First-principles data

Ba2Bi2O7 (Imma)
functional: GGA-PBEsol
lowest zone-center optical phonon frequency (negative if imaginary): 41.99 cm⁻¹

ZnMoO4 (P21/c)
functional: GGA-PBEsol
ΔH_f: -1.82 eV/atom
observed: ZnMoO4 (P-1): formation enthalpy = -1139.7 kJ/mol, or -1.9687 eV/atom

MgSe (R3m), +3% uniaxial strain along [1-100], other dimensions held
functional: PET-MAD-S 1.6 (machine-learned potential)
energy difference ΔE with respect to the unstrained lattice: 5.239 meV/atom
σ (uniaxial, tension positive): 2.102 GPa

In3N2P (P3m1), +1% uniaxial strain parallel to [11-20]
functional: SevenNet-0 (machine-learned potential)
lowest zone-center optical phonon frequency (negative if imaginary): 18.38 cm⁻¹

Ca2MgNSb (P4/mmm)
functional: GGA-PBEsol
calculated electronic band gap: 0.00 eV

GeSbTe3 (R3m), -2.4% uniaxial strain along [1-100]
functional: r2SCAN+rVV10
mean transverse normal strain: 0.804 %

ScAsSe3 (P2_1/m)
functional: HSE06 hybrid DFT
calculated electronic band gap: 1.17 eV

TaMoCN (P-3m1)
functional: DFT-LDA
mean atomic volume: 10.4 A^3/atom

F (I4/m), 0.5 GPa
functional: rVV10
remark: without LO-TO splitting
highest phonon wavenumber at q = 0 (without LO–TO splitting): 921 cm⁻¹

Nb4GaGeC2 (P-6m2)
functional: SG4
mean atomic volume: 14.1 A^3/atom

VHf2WC4 (Pmmm)
functional: MACE-MPA-0 (machine-learned potential)
compression modulus: 299 GPa

ZrVBr6 (P-31m)
functional: HSE06+D3(BJ)
mean atomic volume: 28.8 A^3/atom

TaNbNi2 (P4/mmm)
functional: r2SCAN meta-GGA
remark: doubtful
avg. Fermi velocity v_F: 4.318 10⁵ m/s

SrTiPt2Ga (I-4m2), (001) in-plane biaxial strain of -1.5%
functional: HISS
lowest zone-center optical phonon frequency (negative if imaginary): 94.40 cm⁻¹

Lu4NbV3Si4 (I-42m)
functional: SevenNet-l3i5 (machine-learned potential)
compression modulus: 90 GPa

AuGaTe2 (P1)
functional: r2SCAN meta-GGA
remark: doubtful: it relaxed to a cell whose proportions differ from the given one's by over 8%
static ε_r: 12.4

Sr2TiSnO6 (C2/m)
functional: rigid-ion Morse (force field)
remark: doubtful
mean atomic volume: 12.7 A^3/atom

ordered In0.25Ga0.75P0.25Sb0.5As0.25 (Pmm2)
functional: HSE06 hybrid DFT
lowest zone-center optical phonon frequency (negative if imaginary): 57.78 cm⁻¹

TiNbGe (P4/nmm)
functional: GGA-PBEsol
compression modulus: 170 GPa

Hg6Se4TeS (Cm)
functional: GGA-PBEsol
ΔH_f: -0.17 eV/atom

Ba2Ca2Sb2O (I4/mmm)
functional: HSE06 hybrid DFT
calculated electronic band gap: 1.02 eV

TaAu (P4/mmm), superlattice period 3 + 3
functional: GGA-PBEsol
mean atomic volume: 17.2 A^3/atom

AuBiIn (F-43m)
functional: DFT-LDA
DOS within ~0.2 eV of E_F: 0.585 states/eV per atom
avg. Fermi velocity v_F: 8.168 10⁵ m/s

AlBAs2 (P-4m2)
functional: GGA-PBEsol
directional harmonic mean hole mass ⟨1/m_h*⟩⁻¹: 0.216 m₀

Sn2TaSe4Te2 (C2/m), (001) in-plane biaxial strain of +1%
functional: MS-B86bl
DOS within ~0.2 eV of E_F: 0.468 states/eV per atom

MgSnF6 (R-3)
functional: r2SCAN+rVV10
mean atomic volume: 12.7 A^3/atom

Ru2NiAl3 (P-3m1)
functional: GGA-PBEsol
mean atomic volume: 12.7 A^3/atom

Zr2NbCN (C2)
functional: r2SCAN meta-GGA
ΔH_f: -1.11 eV/atom

GaAlTe2Se (Cc)
functional: r2SCANh+SOC
mean atomic volume: 30.3 A^3/atom

pyrochlore Cd2Ta2O7
functional: r2SCAN meta-GGA
ΔH_f: -2.50 eV/atom

ordered Ga0.5Al0.5P0.5Sb0.5 (P222_1)
functional: GGA-PBEsol
mean atomic volume: 24.3 A^3/atom

ordered Mg0.6Zn0.4Te (I-4m2), in the unit cell of Cd3Zn2Te5
functional: r2SCAN+rVV10
calculated electronic band gap: 2.17 eV